Simulation summary

Calculations on Be2Sc3O2N3 (space group Cmc21) with DFT (r2SCAN) yield a total magnetic moment per atom of 0.0 μB/atom. With r2SCAN+rVV10, we obtain for IrSbZn2 (space group P2_1) a total magnetic moment per atom of 0.0 μB/atom. With r2SCAN+U, we obtain for KMn2F6 (space group Fm-3m) a total magnetic moment per atom of 1.0 μB/atom. With DFT (r2SCAN), we obtain for Ba4Ca3MgSi4 (space group Pm) a total magnetic moment per atom of 0.0 μB/atom.